Simulation summary

Calculations on monoclinic Cu5Tm2Ca2O10 (P2_1/c) with r2SCAN+U yield an enthalpy of formation of -2.17 eV per atom.
With r2SCAN, we obtain for GeTe (P213) an enthalpy of formation of 0.00 eV per atom. When GeTe (R3m) is measured, the formation enthalpy is -33.5 kJ/mol.
Calculations on orthorhombic SnAlScBeO6 (Pna2_1) with r2SCAN yield an enthalpy of formation of -2.84 eV per atom.
With HSE06, we obtain for tetragonal Be3ZnSe4 (P-4m2) an enthalpy of formation of -0.90 eV per atom.
Calculations on YGaSe3 (R3m) with r2SCAN+rVV10 yield an enthalpy of formation of -1.38 eV per atom.
Calculations on tetragonal In2NbZr2Ca (P4/mmm) with PBEsol yield an enthalpy of formation of -0.27 eV per atom.
Calculations on hexagonal CdI (P6_3/mmc) with HSE06+D3 yield an enthalpy of formation of -0.42 eV per atom.
With r2SCAN, we obtain for orthorhombic CrCoMgS4 (Imma) an enthalpy of formation of -0.99 eV per atom.
With r2SCAN+U, we obtain for Zn2MnF6 (I4/m) an enthalpy of formation of -2.68 eV per atom.
Calculations on TiW3 (R-3m) with r2SCAN yield an enthalpy of formation of -0.04 eV per atom.
With r2SCAN+rVV10, we obtain for tetragonal PbCaSrSe3 (I4mm) an enthalpy of formation of -1.78 eV per atom.
With r2SCAN, we obtain for orthorhombic SnGa2ZnP4 (Pmn2_1) an enthalpy of formation of -0.39 eV per atom.
Calculations on orthorhombic MgAg2SiTe4 (Pnma) with r2SCAN yield an enthalpy of formation of -0.30 eV per atom.
With HSE06, we obtain for Ba3Sb2 (Fddd) an enthalpy of formation of -1.10 eV per atom. Measurements on Ba3Sb2 (phase not stated) find a formation enthalpy of -175 kcal/mol (298 K).
With r2SCAN+rVV10, we obtain for cubic AlN (Fm-3m) an enthalpy of formation of -1.53 eV per atom. Measurements on AlN (P63mc) find a formation enthalpy of -80 kcal/mol (291 K).
Calculations on orthorhombic InSmS3 (Pmc2_1) with HSE06+D3 yield an enthalpy of formation of -1.58 eV per atom.
With r2SCAN, we obtain for tetragonal WTaNaKO6 (P4/mmm) an enthalpy of formation of -2.60 eV per atom.
Calculations on LiZn2InTe4 (I-4) with HSE06 yield an enthalpy of formation of -0.69 eV per atom.
With r2SCAN+U, we obtain for rhombohedral PdFe2MgO6 (R3) an enthalpy of formation of -1.62 eV per atom.
With r2SCAN, we obtain for tetragonal Mo2As (P4/nmm) an enthalpy of formation of -0.02 eV per atom.
With r2SCAN+rVV10, we obtain for cubic Sn2LiS4 (Fd-3m) an enthalpy of formation of -0.71 eV per atom.
With r2SCAN, we obtain for orthorhombic ZnNaSb (Pbca) an enthalpy of formation of -0.41 eV per atom.
Calculations on cubic PbSe2 (Pa-3) with r2SCAN+rVV10 yield an enthalpy of formation of -0.38 eV per atom.
With r2SCAN, we obtain for rhombohedral BiLuO2 (R-3m) an enthalpy of formation of -2.57 eV per atom.
Calculations on orthorhombic Fe12Y11C18 (Pmm2) with r2SCAN yield an enthalpy of formation of -0.12 eV per atom.
Calculations on Tl2VO4 (P-3m1) with r2SCAN+U yield an enthalpy of formation of -1.68 eV per atom.
With r2SCAN+U, we obtain for NdCrTeO6 (P-31c) an enthalpy of formation of -2.37 eV per atom.
With HSE06, we obtain for tetragonal ordered Cd0.25Zn0.75O (P-4m2) an enthalpy of formation of -1.38 eV per atom.
Calculations on NaCuAl2Te4 (C2/m) with r2SCAN+rVV10 yield an enthalpy of formation of -0.53 eV per atom.
With r2SCAN, we obtain for rhombohedral AgCu3Li2 (R-3m) an enthalpy of formation of -0.02 eV per atom.
Calculations on monoclinic CrNiO2 (C2/m) with r2SCAN yield an enthalpy of formation of -1.71 eV per atom.
With r2SCAN, we obtain for trigonal Al3Pt7O6 (P-3m1) an enthalpy of formation of -1.60 eV per atom.